DFT results

| Compound | Symmetry | Theory | Formation energy [eV/atom] | lab value |
|---|---|---|---|---|
| Fe2(SO4)3 | P21/c | HSE06 | -1.5 | formation enthalpy = -2585.2 kJ/mol, or -1.5761 eV/atom (monoclinic, 298.15 K, acid solution calorimetry) |
| Nd3Cu4Sn2Ge2 | Immm | r2SCAN | -0.7 | - |
| YGaN2 | Pna21 | r2SCAN | -1.1 | - |
| CaHfPt | P4/nmm | r2SCAN+rVV10 | -0.8 | - |
| MgCd2O3 | P-3m1 | HSEsol | -1.6 | - |
| palmierite-type Sr3V2O8 | - | HSE06 | -3.0 | - |
| Ti3Fe | Immm | r2SCAN | -0.1 | - |
| GeSiTe3 | C2/m | r2SCAN+rVV10 | 0.0 | - |
| Be2Si2AsP3 | C2 | r2SCAN+rVV10 | -0.4 | - |
| Ba4O3 | R-3m | r2SCAN+rVV10 | -2.4 | - |
| NaInCl4 | P2/c | r2SCAN+rVV10 | -1.7 | - |
| CsCl-type RuAl | - | r2SCAN | -0.7 | formation enthalpy = -120 kJ/mol |